Relaxed structures from a DFT study of the ligand transfer F* + AlCl(CH3)2 → CH3* + AlFCl(CH3), which hands CH3 to a top Al atom (originally bonded to 3 O and 3 F; already with 2 CH3 in place of as many F) on fluorinated α-Al2O3(0001), with 15.3 F per nm²

They can include metastable forms and reference structures, such as a clean host or a free molecule. Learned potentials proposed many of the starting structures, and made any amorphous part.

A slab (Al43C4ClF40H12O42), relaxed in r2SCAN+rVV10 with the first 28 atoms held:
142
Lattice="12.5758 0 0 -6.2879 10.891 0 0 0 25" pbc="T T F"
F 10.91 0.639 6
F 1.387 1.123 6.001
F 3.873 1.349 6.001
F 6.419 2.195 6.001
F 9.472 2.679 6
F -0.618 2.905 6
F 1.928 3.751 6
F 4.981 4.235 6
F 7.466 4.461 6
F -2.563 5.307 6
F 0.489 5.791 6
F 2.975 6.017 6
F 5.521 6.863 6
F -4.002 7.347 6
F -1.516 7.573 6
F 1.03 8.419 6.001
F 4.082 8.903 6
F 6.568 9.129 6
F -3.462 9.975 6
F -0.409 10.459 6
F 2.077 10.684 6
Al 5.391 1.038 6.824
Al 0.899 2.593 6.824
Al 8.984 4.149 6.824
Al 4.492 5.705 6.824
Al 0.001 7.261 6.824
Al -4.491 8.817 6.824
Al 3.594 10.373 6.824
Al 1.797 5.186 7.149
Al -2.696 6.743 7.15
Al 2.693 0.517 7.154
Al 10.782 2.071 7.156
Al 6.29 3.631 7.151
Al 5.392 8.302 7.157
Al 0.9 9.854 7.151
O 4.282 0.077 8.062
O 6.782 0.556 8.065
O 9.609 0.921 8.069
O -0.215 1.629 8.079
O 2.285 2.111 8.066
O 5.114 2.48 8.064
O 7.876 3.185 8.065
O 10.373 3.666 8.065
O 0.62 4.034 8.065
O 3.381 4.742 8.06
O 5.879 5.224 8.065
O 8.705 5.591 8.062
O -1.111 6.302 8.059
O 1.385 6.781 8.056
O 4.217 7.15 8.065
O 6.975 7.858 8.065
O -3.104 8.335 8.061
O -0.276 8.705 8.063
O 2.486 9.409 8.066
O 4.982 9.894 8.08
O -4.77 10.26 8.077
Al 0.002 -0.001 8.927
Al 8.093 1.554 8.879
Al 3.592 3.114 8.871
Al -0.899 4.672 8.87
Al 7.188 6.226 8.876
Al 2.692 7.774 8.868
Al -1.799 9.335 8.873
Al 5.394 1.036 9.419
Al 0.888 2.588 9.428
Al 8.988 4.138 9.428
Al 4.499 5.713 9.426
Al -0.002 7.266 9.416
Al -4.499 8.819 9.428
Al 3.598 10.367 9.434
O 8.364 0.109 10.243
O 3.869 1.666 10.232
O 6.696 2.039 10.235
O 9.206 2.508 10.246
O 2.197 3.589 10.245
O 4.699 4.074 10.239
O 7.465 4.773 10.237
O -2.288 5.162 10.224
O 0.208 5.632 10.224
O 2.954 6.328 10.207
O 5.809 6.71 10.24
O 8.3 7.186 10.236
O -1.52 7.894 10.232
O 1.311 8.263 10.228
O -3.166 9.817 10.226
O -0.68 10.3 10.241
O 11.179 0.468 10.289
O 1.096 0.966 10.257
O -0.619 3.228 10.26
O 3.813 8.742 10.269
O 6.559 9.448 10.26
Al 2.687 0.509 11.115
Al 1.791 5.192 11.142
Al 10.818 2.056 11.213
Al 6.285 3.628 11.154
Al -2.701 6.752 11.15
Al 5.401 8.321 11.212
Al 0.905 9.851 11.161
Al 8.077 1.563 11.464
Al 3.59 3.11 11.465
Al -0.918 4.693 11.454
Al 7.188 6.208 11.462
Al 2.691 7.762 11.45
Al -1.782 9.333 11.468
Al 6.24 10.869 11.582
F 4.191 7.292 12.236
F -4.692 10.487 12.235
F 7.059 0.396 12.303
F 9.566 1.266 12.336
F 2.581 1.93 12.304
F 5.104 2.788 12.297
F 7.587 3.024 12.308
F -1.98 3.564 12.286
F 0.596 4.428 12.319
F 3.089 4.569 12.307
F 6.155 5.059 12.305
F 8.706 5.904 12.298
F -1.39 6.16 12.295
F 1.655 6.626 12.289
F 6.726 7.656 12.328
F -2.829 8.193 12.302
F -0.268 8.999 12.286
F 2.216 9.222 12.313
F -2.263 10.806 12.33
C -0.32 1.607 12.825
H 0.223 2.538 12.752
C 5.183 9.713 12.897
H 4.319 10.352 13.067
H 4.899 8.761 13.331
H 0.401 1.005 13.387
H 11.455 1.725 13.553
H 5.958 9.991 13.62
H -4.09 9.247 14.453
H 4.634 2.672 14.753
H 2.864 2.65 14.862
Al 3.8 0.265 15.09
C 3.782 2.197 15.242
C -4.047 10.007 15.235
H -4.985 10.57 15.22
Cl -0.613 10.19 15.252
H -4.009 9.474 16.19
H 3.847 2.459 16.305

A slab (Al43C4ClF40H12O42), relaxed in r2SCAN+rVV10 with the first 28 atoms held:
142
Lattice="12.5758 0 0 -6.2879 10.891 0 0 0 25" pbc="T T F"
F 10.91 0.639 6
F 1.387 1.123 6.001
F 3.873 1.349 6.001
F 6.419 2.195 6.001
F 9.472 2.679 6
F -0.618 2.905 6
F 1.928 3.751 6
F 4.981 4.235 6
F 7.466 4.461 6
F -2.563 5.307 6
F 0.489 5.791 6
F 2.975 6.017 6
F 5.521 6.863 6
F -4.002 7.347 6
F -1.516 7.573 6
F 1.03 8.419 6.001
F 4.082 8.903 6
F 6.568 9.129 6
F -3.462 9.975 6
F -0.409 10.459 6
F 2.077 10.684 6
Al 5.391 1.038 6.824
Al 0.899 2.593 6.824
Al 8.984 4.149 6.824
Al 4.492 5.705 6.824
Al 0.001 7.261 6.824
Al -4.491 8.817 6.824
Al 3.594 10.373 6.824
Al 1.797 5.185 7.15
Al -2.696 6.742 7.15
Al 2.692 0.518 7.154
Al 10.783 2.072 7.156
Al 6.29 3.631 7.152
Al 5.392 8.303 7.157
Al 0.9 9.854 7.151
O 4.282 0.077 8.061
O 6.782 0.556 8.065
O 9.609 0.921 8.069
O -0.216 1.629 8.079
O 2.285 2.111 8.066
O 5.115 2.481 8.064
O 7.875 3.185 8.065
O 10.373 3.666 8.066
O 0.62 4.034 8.064
O 3.381 4.743 8.061
O 5.879 5.224 8.066
O 8.705 5.59 8.062
O -1.111 6.303 8.059
O 1.385 6.781 8.057
O 4.217 7.151 8.066
O 6.975 7.858 8.065
O -3.104 8.334 8.06
O -0.276 8.706 8.063
O 2.486 9.41 8.067
O 4.982 9.895 8.081
O -4.77 10.26 8.076
Al 0.002 0 8.929
Al 8.094 1.555 8.878
Al 3.592 3.114 8.875
Al -0.898 4.671 8.87
Al 7.187 6.225 8.877
Al 2.693 7.775 8.868
Al -1.8 9.335 8.868
Al 5.395 1.038 9.419
Al 0.89 2.588 9.429
Al 8.988 4.138 9.429
Al 4.499 5.713 9.428
Al -0.002 7.265 9.416
Al -4.501 8.819 9.427
Al 3.599 10.368 9.434
O 8.364 0.109 10.243
O 3.872 1.667 10.23
O 6.696 2.039 10.238
O 9.207 2.509 10.247
O 2.198 3.591 10.242
O 4.7 4.075 10.242
O 7.464 4.773 10.239
O -2.288 5.163 10.224
O 0.208 5.633 10.224
O 2.954 6.33 10.208
O 5.809 6.711 10.241
O 8.3 7.187 10.236
O -1.518 7.896 10.234
O 1.308 8.265 10.231
O -3.167 9.818 10.221
O -0.678 10.3 10.241
O 11.179 0.468 10.289
O 1.095 0.964 10.254
O -0.619 3.229 10.259
O 3.813 8.744 10.271
O 6.558 9.447 10.262
Al 2.687 0.511 11.115
Al 1.792 5.191 11.143
Al -2.701 6.752 11.149
Al 10.823 2.056 11.217
Al 6.282 3.628 11.16
Al 5.402 8.323 11.214
Al 0.905 9.852 11.157
Al 8.08 1.566 11.46
Al 3.588 3.11 11.473
Al -0.918 4.693 11.454
Al 7.188 6.208 11.463
Al 2.692 7.762 11.45
Al -1.786 9.336 11.458
Al 6.241 10.873 11.586
F 4.192 7.297 12.239
F -4.691 10.485 12.238
F 7.063 0.397 12.303
F 9.565 1.265 12.337
F 2.568 1.93 12.282
F 5.1 2.789 12.308
F 7.586 3.022 12.311
F -1.983 3.566 12.285
F 0.596 4.431 12.318
F 3.088 4.574 12.304
F 6.157 5.06 12.308
F 8.708 5.906 12.299
F -1.389 6.161 12.295
F 1.653 6.63 12.289
F 6.729 7.657 12.329
F -2.825 8.193 12.3
F -0.278 9.017 12.305
F 2.21 9.221 12.316
F -2.266 10.804 12.322
C -0.322 1.609 12.822
H 0.209 2.548 12.754
C 5.185 9.714 12.903
H 4.314 10.343 13.069
H 4.916 8.759 13.34
H 0.414 1.028 13.387
H 11.456 1.716 13.556
H 5.955 10.009 13.624
H -4.09 9.084 14.291
H 6.037 0.85 14.703
H -0.306 9.976 14.815
C 5.584 0.011 15.235
Al 3.652 0.109 15.186
C -3.888 9.518 15.273
Cl 2.809 2.048 15.381
H -4.844 9.828 15.701
H -3.492 8.709 15.894
H 5.928 0.07 16.273

A slab (Al42C3F39H9O42), relaxed in r2SCAN+rVV10 with the first 28 atoms held:
135
Lattice="12.5758 0 0 -6.2879 10.891 0 0 0 25" pbc="T T F"
F 10.91 0.639 6
F 1.387 1.123 6.001
F 3.873 1.349 6.001
F 6.419 2.195 6.001
F 9.472 2.679 6
F -0.618 2.905 6
F 1.928 3.751 6
F 4.981 4.235 6
F 7.466 4.461 6
F -2.563 5.307 6
F 0.489 5.791 6
F 2.975 6.017 6
F 5.521 6.863 6
F -4.002 7.347 6
F -1.516 7.573 6
F 1.03 8.419 6.001
F 4.082 8.903 6
F 6.568 9.129 6
F -3.462 9.975 6
F -0.409 10.459 6
F 2.077 10.684 6
Al 5.391 1.038 6.824
Al 0.899 2.593 6.824
Al 8.984 4.149 6.824
Al 4.492 5.705 6.824
Al 0.001 7.261 6.824
Al -4.491 8.817 6.824
Al 3.594 10.373 6.824
Al 6.288 3.633 7.144
Al 1.801 5.187 7.146
Al -2.697 6.743 7.146
Al 0.899 9.851 7.148
Al 2.672 0.51 7.162
Al 10.8 2.057 7.16
Al 5.396 8.322 7.167
O 9.576 0.933 8.047
O 2.311 2.13 8.047
O 6.982 7.829 8.042
O 4.28 0.076 8.073
O 6.77 0.549 8.072
O -0.199 1.632 8.087
O 5.124 2.482 8.064
O 7.866 3.191 8.065
O 10.369 3.663 8.074
O 0.633 4.048 8.056
O 3.386 4.755 8.065
O 5.879 5.219 8.066
O 8.709 5.584 8.069
O -1.112 6.298 8.071
O 1.387 6.783 8.071
O 4.217 7.152 8.073
O -3.097 8.32 8.061
O -0.28 8.705 8.075
O 2.469 9.413 8.07
O 4.97 9.901 8.093
O -4.771 10.249 8.086
Al 8.073 1.556 8.859
Al 3.608 3.128 8.866
Al -0.884 4.663 8.86
Al 7.182 6.222 8.874
Al 2.697 7.785 8.875
Al -1.811 9.327 8.873
Al 6.292 10.88 9.137
Al 5.399 1.033 9.41
Al 0.931 2.571 9.394
Al 8.968 4.165 9.407
Al 4.498 5.713 9.424
Al -0.002 7.262 9.43
Al -4.52 8.802 9.406
Al 3.599 10.382 9.41
O 11.118 0.516 10.22
O 1.155 1.001 10.229
O 3.896 1.683 10.225
O 6.69 2.036 10.246
O 9.162 2.526 10.235
O -0.589 3.223 10.205
O 2.219 3.605 10.233
O 4.705 4.077 10.245
O 7.457 4.77 10.244
O 2.981 6.346 10.248
O 5.803 6.701 10.243
O 8.309 7.16 10.235
O 6.583 9.38 10.221
O -3.203 9.804 10.224
O 8.349 0.115 10.258
O -2.283 5.112 10.262
O 0.216 5.628 10.25
O -1.523 7.883 10.26
O 1.299 8.264 10.257
O 3.808 8.762 10.261
O -0.716 10.309 10.277
Al 10.768 2.067 10.919
Al 2.674 0.563 10.98
Al 5.452 8.355 11.11
Al 6.279 3.632 11.16
Al 1.812 5.191 11.156
Al -2.698 6.712 11.164
Al 0.875 9.848 11.173
Al 8.067 1.549 11.463
Al 3.579 3.102 11.473
Al -0.874 4.636 11.465
Al 7.179 6.225 11.467
Al 2.718 7.786 11.472
Al -1.851 9.331 11.479
F 7.07 0.404 12.337
F 9.646 1.251 12.338
F 2.523 1.908 12.264
F 5.095 2.785 12.31
F 7.604 3.009 12.318
F -1.763 3.316 12.267
F 0.639 4.343 12.306
F 3.109 4.563 12.322
F 6.158 5.063 12.315
F 8.687 5.887 12.314
F -1.404 6.065 12.336
F 1.699 6.623 12.32
F 4.251 7.537 12.307
F 6.712 7.705 12.307
F -2.838 8.141 12.319
F -0.338 9.069 12.343
F 2.186 9.238 12.325
H 4.575 9.935 12.259
F -2.569 10.726 12.324
H 6.211 10.546 12.667
C 5.287 10.13 13.069
H 5.492 9.238 13.656
Al 10.538 0.556 14.156
H -0.144 2.353 14.186
C -0.995 2.072 14.812
H 2.203 9.958 14.769
H 8.137 0.772 15.017
H -1.595 2.971 14.977
C 8.923 0.013 15.1
H -0.579 1.797 15.789
H 2.848 10.809 16.17
